First-principles data

With DFT (r2SCAN), we obtain for Cl at an interstitial site (Cl(i)) in hexagonal hafnium boride (HfB2) in P6/mmm, No. 191 (another low site, Cl next to 1 B and 3 Hf, 1.28 Å from the nearest ideal B site) (remark: rough, from a coarse k-mesh) a relaxation volume ΔV_rel of 24.1 Å³.
With hybrid DFT (HSE06), we obtain for Ni substituting for Ga (Ni(Ga)) in zincblende GaAs (in its lowest form at each charge) a charge-state -2 relaxation volume, Fermi level pinned to the valence band edge of -3.8 Å³, a relaxation volume (charge state -2, electron reservoir at the CBM) of -41.3 Å³, a ∂E^f/∂ε_biax, (001) plane, tensile ε > 0, q = -2, EF = VBM of 20 meV/%, a strain sensitivity of the defect formation energy under [110] uniaxial tensile stress, signed minimum over orientations (q = -2, Fermi level at VBM) of 0 meV/% and an upper limit over orientations of the formation energy vs. tensile strain slope, uniaxial stress along [110], charge -2, Fermi energy at the valence band edge of 20 meV/%.
With DFT (r2SCAN), we obtain for one Br atom captured by the W monovacancy in cubic tungsten nitride (WN) in Pm-3m, No. 221 (Br next to 3 W and 7 N, host N displaced off the lattice sites) (remark: rough, from a coarse k-mesh) a relaxation volume ΔV_rel of 10.4 Å³.
With DFT (r2SCAN), we obtain for Si on the Hf site neighboring Si on the Hf site (Si(Hf)–Si(Hf)) in tetragonal HfSiO4 in I4_1/amd, No. 141 (in its lowest form at each charge) (remark: not checked against measurements) a charge-state -2 relaxation volume, Fermi level pinned to the valence band edge of 11.4 Å³, a relaxation volume (charge state -2, electron reservoir at the CBM) of 3.5 Å³, a ∂E^f/∂ε_biax, (001) plane, tensile ε > 0, q = -2, EF = VBM of -145 meV/%, a strain sensitivity of the defect formation energy under [100] uniaxial tensile stress, signed minimum over orientations (q = -2, Fermi level at VBM) of -73 meV/% and an upper limit over orientations of the formation energy vs. tensile strain slope, uniaxial stress along [100], charge -2, Fermi energy at the valence band edge of -64 meV/%.
With hybrid DFT (HSE06), we obtain for Mg substituting for Al neighboring Zr substituting for Al (Mg(Al)–Zr(Al)) in corundum (Al2O3) (in its lowest form at each charge) (remark: not checked against measurements) a charge-state +1 relaxation volume, Fermi level pinned to the valence band edge of 15.5 Å³ and a relaxation volume (charge state +1, electron reservoir at the CBM) of 23.7 Å³.
With DD-r²SCAN, we obtain for P on C's site next to Ti on Si's site in 4H-SiC in P63mc (in its lowest form at each charge) (remark: not checked against measurements) a defect relaxation volume for q = 0 of 16.9 Å³, a rate of change of formation energy with (001) in-plane biaxial tensile strain at charge 0 of -581 meV/%, a strain derivative of the defect formation energy for uniaxial stress along [100] (tensile strain positive), charge state 0, minimum over defect orientations of -237 meV/% and a maximum ∂E_form/∂ε over orientations, uniaxial tension along [100] with lateral relaxation, charge state 0 of -220 meV/%.
Calculations on Mg substituting for Sc neighboring an O-site vacancy (Mg(Sc)–V(O)) in cubic Sc2O3 in Ia-3, No. 206 (in its lowest form at each charge) with hybrid DFT (HSE06) (remark: not checked against measurements) yield a charge-state +1 relaxation volume, Fermi level pinned to the valence band edge of -0.2 Å³, a relaxation volume (charge state +1, electron reservoir at the CBM) of 1.1 Å³, a minimum dE_f/dε over defect orientations for biaxial tensile strain in the (001) plane, q = +1, EF at the VBM of -6 meV/%, a biaxial strain coefficient of the defect formation energy ((001) plane, tensile positive), highest value over all orientations, charge state +1, Fermi energy at the valence-band edge of 7 meV/%, a strain sensitivity of the defect formation energy under [110] uniaxial tensile stress, signed minimum over orientations (q = +1, Fermi level at VBM) of -27 meV/% and an upper limit over orientations of the formation energy vs. tensile strain slope, uniaxial stress along [110], charge +1, Fermi energy at the valence band edge of 30 meV/%.
With DFT (r2SCAN), we obtain for Hf substituting for Al neighboring Y substituting for Al (Hf(Al)–Y(Al)) in 2H-AlN (in its lowest form at each charge) (remark: not checked against measurements) a defect relaxation volume for q = 0 of 22.3 Å³, a rate of change of formation energy with (001) in-plane biaxial tensile strain at charge 0 of -482 meV/%, a strain derivative of the defect formation energy for uniaxial stress along [100] (tensile strain positive), charge state 0, minimum over defect orientations of -183 meV/% and a maximum ∂E_form/∂ε over orientations, uniaxial tension along [100] with lateral relaxation, charge state 0 of -160 meV/%.
Calculations on Si on C's site next to interstitial C in C in Fd-3m (in its lowest form at each charge) with DFT (r2SCAN) yield a charge-state +1 relaxation volume, Fermi level pinned to the valence band edge of 19.5 Å³, a relaxation volume (charge state +1, electron reservoir at the CBM) of 20.3 Å³, a minimum dE_f/dε over defect orientations for biaxial tensile strain in the (001) plane, q = +1, EF at the VBM of -1143 meV/%, a biaxial strain coefficient of the defect formation energy ((001) plane, tensile positive), highest value over all orientations, charge state +1, Fermi energy at the valence-band edge of -652 meV/%, a strain sensitivity of the defect formation energy under [110] uniaxial tensile stress, signed minimum over orientations (q = +1, Fermi level at VBM) of -598 meV/% and an upper limit over orientations of the formation energy vs. tensile strain slope, uniaxial stress along [110], charge +1, Fermi energy at the valence band edge of -274 meV/%.
Calculations on As on Te's site next to interstitial H in zinc-blende CdTe in F-43m (in its lowest form at each charge) with DD-r²SCAN (remark: not checked against measurements) yield a defect relaxation volume for q = 0 of 1.1 Å³, a rate of change of formation energy with (001) in-plane biaxial tensile strain at charge 0 of -2 meV/%, a strain derivative of the defect formation energy for uniaxial stress along [110] (tensile strain positive), charge state 0, minimum over defect orientations of -3 meV/% and a maximum ∂E_form/∂ε over orientations, uniaxial tension along [110] with lateral relaxation, charge state 0 of 1 meV/%.
Calculations on Al on Si's site next to a vacancy of O in Si2N2O in Cmc21 (in its lowest form at each charge) with DFT (r2SCAN) (remark: not checked against measurements) yield a charge-state +1 relaxation volume, Fermi level pinned to the valence band edge of 8.5 Å³, a relaxation volume (charge state +1, electron reservoir at the CBM) of 19.1 Å³, a ∂E^f/∂ε_biax, (001) plane, tensile ε > 0, q = +1, EF = VBM of -70 meV/% and a first derivative of the defect formation energy with respect to tensile strain, [100] uniaxial stress, q = +1, Fermi level pinned at the top of the valence band of 57 meV/%.
Calculations on interstitial Ar in CaF2 in Fm-3m (in the lowest form on its migration path) with DFT (r2SCAN) (remark: not checked against measurements) yield a defect relaxation volume for q = 0 of 21.6 Å³.
Calculations on Ga substituting for Mg neighboring Ti substituting for Mg (Ga(Mg)–Ti(Mg)) in cubic magnesium oxide (MgO) in Fm-3m, No. 225 (in its lowest form at each charge) with DD-r²SCAN (remark: not checked against measurements) yield a charge-state -1 relaxation volume, Fermi level pinned to the valence band edge of 16.2 Å³ and a relaxation volume (charge state -1, electron reservoir at the CBM) of 5.8 Å³.
With DFT (r2SCAN), we obtain for C substituting for Si neighboring a Si-site vacancy (C(Si)–V(Si)) in beta-Si3N4 (in its lowest form at each charge) (remark: the spin is unsure; not checked against measurements) a defect relaxation volume for q = 0 of -1.9 Å³.
With DD-r²SCAN, we obtain for Hf on Si's site next to N on O's site in alpha-quartz SiO2 in P3221 (in its lowest form at each charge) (remark: the pair may not be bound; not checked against measurements) a defect relaxation volume for q = 0 of 25.7 Å³.
With hybrid DFT (HSE06), we obtain for Si substituting for Y neighboring a native O interstitial (Si(Y)–O(i)) in bixbyite Y2O3 (in its lowest form at each charge) (remark: not checked against measurements) a charge-state -1 relaxation volume, Fermi level pinned to the valence band edge of 4.2 Å³, a relaxation volume (charge state -1, electron reservoir at the CBM) of -0.4 Å³, a minimum dE_f/dε over defect orientations for biaxial tensile strain in the (001) plane, q = -1, EF at the VBM of -68 meV/%, a biaxial strain coefficient of the defect formation energy ((001) plane, tensile positive), highest value over all orientations, charge state -1, Fermi energy at the valence-band edge of -18 meV/%, a strain sensitivity of the defect formation energy under [110] uniaxial tensile stress, signed minimum over orientations (q = -1, Fermi level at VBM) of -101 meV/% and an upper limit over orientations of the formation energy vs. tensile strain slope, uniaxial stress along [110], charge -1, Fermi energy at the valence band edge of 77 meV/%.
Calculations on Mg substituting for Hf neighboring Li at an interstitial site (Mg(Hf)–Li(i)) in monoclinic HfO2 in P2_1/c, No. 14 (in its lowest form at each charge) with DD-r²SCAN (remark: not checked against measurements) yield a charge-state -1 relaxation volume, Fermi level pinned to the valence band edge of 2.9 Å³, a relaxation volume (charge state -1, electron reservoir at the CBM) of 1.7 Å³, a ∂E^f/∂ε_biax, (001) plane, tensile ε > 0, q = -1, EF = VBM of -12 meV/% and a first derivative of the defect formation energy with respect to tensile strain, [100] uniaxial stress, q = -1, Fermi level pinned at the top of the valence band of -69 meV/%.
Calculations on interstitial C in TiN in Fm-3m (another low site, C takes a site of N and pushes that atom out, C next to 1 N, host N displaced off the lattice sites, 0.44 Å from the nearest ideal N site) with DFT (r2SCAN) (remark: rough, from a coarse k-mesh) yield a relaxation volume ΔV_rel of 13.0 Å³.
Calculations on Be substituting for Ga neighboring Cd substituting for Ga (Be(Ga)–Cd(Ga)) in α-GaN (in its lowest form at each charge) with hybrid DFT (HSE06) (remark: the pair may not be bound; not checked against measurements) yield a charge-state -2 relaxation volume, Fermi level pinned to the valence band edge of 2.1 Å³, a relaxation volume (charge state -2, electron reservoir at the CBM) of -10.1 Å³, a ∂E^f/∂ε_biax, (001) plane, tensile ε > 0, q = -2, EF = VBM of 3 meV/%, a strain sensitivity of the defect formation energy under [100] uniaxial tensile stress, signed minimum over orientations (q = -2, Fermi level at VBM) of -4 meV/% and an upper limit over orientations of the formation energy vs. tensile strain slope, uniaxial stress along [100], charge -2, Fermi energy at the valence band edge of 6 meV/%.
Calculations on the C_Al-derived rearranged defect in rhombohedral Al-Mo compound Al5Mo in R-3c, No. 167 (begun on the 12c Al site) with DFT (r2SCAN) (remark: a host atom left its site as it relaxed; another form has nearly the same energy) yield a point-defect relaxation volume from a 192-site supercell calculation of 3.8 Å³, a d_min(defect–Al) of 1.94 angstrom and a Δr(C) from the original site center of 1.78 angstrom.
Calculations on He trapped at a vacancy of Al in ScAl in Pm-3m (He next to 8 Sc and 6 Al) with DFT (r2SCAN) (remark: rough, from a coarse k-mesh) yield a relaxation volume ΔV_rel of 6.0 Å³.
With DFT (r2SCAN), we obtain for He trapped at a vacancy of Ti in TiC in Fm-3m (He next to 5 Ti and 14 C, host C displaced off the lattice sites) (remark: rough, from a coarse k-mesh) a relaxation volume ΔV_rel of 1.4 Å³.
Calculations on Ca substituting for Zr neighboring Ge substituting for Zr (Ca(Zr)–Ge(Zr)) in monoclinic ZrO2 (in its lowest form at each charge) with hybrid DFT (HSE06) (remark: not checked against measurements) yield a charge-state -2 relaxation volume, Fermi level pinned to the valence band edge of 4.0 Å³, a relaxation volume (charge state -2, electron reservoir at the CBM) of 5.1 Å³, a ∂E^f/∂ε_biax, (001) plane, tensile ε > 0, q = -2, EF = VBM of -49 meV/% and a first derivative of the defect formation energy with respect to tensile strain, [100] uniaxial stress, q = -2, Fermi level pinned at the top of the valence band of -97 meV/%.
Calculations on interstitial C next to a vacancy of Zr in ZrAl in Cmcm with DFT (r2SCAN) (remark: only metastable, as the same atoms are lower as a pair) yield a point-defect relaxation volume from a 192-site supercell calculation of -1.7 Å³, a d_min(defect–Al) of 2.04 angstrom and a d(C–vac) of 2.40 angstrom.